DFT results

## SrNi5As3 [Cmcm]
DFT-r2SCAN results
formation energy: -0.56 eV per atom